Calculated properties

With r2SCAN+rVV10, we obtain for GaN(10-10), with one OH on each top Ga and one H on each top N, after adsorbing 6.1 HF per nm² (0.99 nm² cell) (remark: a rebuilt layer, which a real surface needn't reach) a mean net atomic charge (Bader) of added H with 1 O neighbors of 0.60 e and a mean H-O bond length for added H bonded to 1 O of 0.969 Å. Calculations on the clean Au(100) surface after uptake of 0.7 H atoms/nm² (1.34 nm² cell) with r2SCAN+rVV10 yield a mean net atomic charge (Bader) of added H with 2 Au neighbors of -0.06 e and a mean H-Au bond length for added H bonded to 2 Au of 1.762 Å. With r2SCAN+rVV10, we obtain for AlN(0001), with NH2 on three in four of the top Al atoms and NH3 on the rest, after adsorbing 6.0 HCl per nm² (1.00 nm² cell) (remark: the polar slab has an unscreened field) a mean net atomic charge (Bader) of added Cl with 1 Al neighbors of -0.82 e and a mean Cl-Al bond length for added Cl bonded to 1 Al of 2.188 Å. Calculations on the initially clean (010) facet of α-phase MoO₃ with HCl adsorbed to a surface density of 3.1 × 10¹⁴ molecules/cm² (1.29 nm² cell) with r2SCAN+rVV10 (remark: a rebuilt layer, which a real surface needn't reach; the slab may be too thin) yield a mean net atomic charge (Bader) of added H with 1 O neighbors of 0.64 e and a mean H-O bond length for added H bonded to 1 O of 0.991 Å. Calculations on the clean Mo(100) surface after uptake of 5.1 H atoms/nm² (0.79 nm² cell) with r2SCAN+rVV10 (remark: a rebuilt layer, which a real surface needn't reach; r2SCAN+rVV10's magnetism here may be an artefact) yield a mean net atomic charge (Bader) of added H with 2 Mo neighbors of -0.48 e and a mean H-Mo bond length for added H bonded to 2 Mo of 1.903 Å. With r2SCAN+rVV10, we obtain for HF-dosed m-WO₃(001), initially clean, at an uptake of 5.5 HF nm⁻² (1.08 nm² cell) a mean net atomic charge (Bader) of added F with 1 W neighbors of -0.69 e and a mean F-W bond length for added F bonded to 1 W of 1.952 Å. Calculations on Ge(111)–Cl (one Cl per surface Ge) after uptake of 1.6 O per nm² (1.25 nm² cell) with r2SCAN+rVV10 (remark: a rebuilt layer, which a real surface needn't reach) yield an average Bader charge of added O bonded to 2 Ge, at least one of which lies more than 0.6 Å above it of -1.30 e and an average O-Ge bond length for added O bonded to 2 Ge (at least one of them more than 0.6 Å above the O) of 1.789 Å. Calculations on initially bare Ag(100), after adsorbing 24.1 F per nm² (1.33 nm² cell) with r2SCAN+rVV10 (remark: a rebuilt layer, which a real surface needn't reach) yield an average Bader charge of added F bonded to 6 Ag, at least one of which lies more than 0.6 Å above it of -0.73 e and an average F-Ag bond length for added F bonded to 6 Ag (at least one of them more than 0.6 Å above the F) of 2.430 Å. Calculations on F-terminated bixbyite Y₂O₃(111) (fluorinated, 3.1 bridging F nm⁻²) with an additional 2.1 HF nm⁻² adsorbed (1.94 nm² cell) with r2SCAN+rVV10 yield an average Bader charge of added F bonded to 4 Y, at least one of which lies more than 0.6 Å above it of -0.84 e and an average F-Y bond length for added F bonded to 4 Y (at least one of them more than 0.6 Å above the F) of 2.357 Å. With r2SCAN+rVV10, we obtain for Si(111)-(2×2) with adatoms and rest atoms, originally bare, with an adsorbed HF density of 3.9 nm⁻² (1.53 nm² cell) (remark: a rebuilt layer, which a real surface needn't reach) a mean net atomic charge (Bader) of added H with 1 Si neighbors of -0.65 e and a mean H-Si bond length for added H bonded to 1 Si of 1.494 Å. Calculations on fluorinated anatase TiO2(101), with 5.2 terminal F and 5.2 bridging F per nm², after adsorbing 5.2 HF per nm² (1.16 nm² cell) with r2SCAN+rVV10 (remark: a rebuilt layer, which a real surface needn't reach) yield a mean net atomic charge (Bader) of added H with 1 O neighbors of 0.65 e and a mean H-O bond length for added H bonded to 1 O of 0.973 Å. Calculations on a rearranged form of fluorinated α-Al2O3(1-102), with terminal F and bridging F, after replacing 4.9 O per nm² by 2 F each (1.22 nm² cell) with r2SCAN+rVV10 (remark: a rebuilt layer, which a real surface needn't reach) yield a mean net atomic charge (Bader) of added F with 2 Al neighbors of -0.89 e and a mean F-Al bond length for added F bonded to 2 Al of 1.833 Å. With r2SCAN+rVV10, we obtain for HF/4H-SiC(11-20) at 0.9 HF nm⁻², from the clean surface (1.07 nm² cell) a mean net atomic charge (Bader) of added F with 1 Si neighbors of -0.89 e and a mean F-Si bond length for added F bonded to 1 Si of 1.594 Å. Calculations on initially bare InP(110), after adsorbing 10.9 H per nm² (1.47 nm² cell) with r2SCAN+rVV10 (remark: a rebuilt layer, which a real surface needn't reach) yield a mean net atomic charge (Bader) of added H with 1 P neighbors of -0.49 e and a mean H-P bond length for added H bonded to 1 P of 1.415 Å. With r2SCAN+rVV10, we obtain for initially bare Rh(100), after adsorbing 0.9 Cl per nm² (1.15 nm² cell) (remark: its electronic state is in doubt) a mean net atomic charge (Bader) of added Cl with 4 Rh neighbors of -0.45 e and a mean Cl-Rh bond length for added Cl bonded to 4 Rh of 2.511 Å. Calculations on initially bare NiSi(010), in the setting Pnma, whose b is the shortest axis, after adsorbing 3.5 N per nm² (1.13 nm² cell) with r2SCAN+rVV10 (remark: a rebuilt layer, which a real surface needn't reach; the starting surface has a lower form) yield a Bader charge averaged over added N bonded to 2 Ni and 2 Si of -2.07 e, a mean nitrogen–nickel bond length for newly added nitrogen bonded to 2 nickel and 2 silicon of 2.096 Å and a ⟨d_N–Si⟩ for added N with 2 Ni and 2 Si neighbors of 1.706 Å.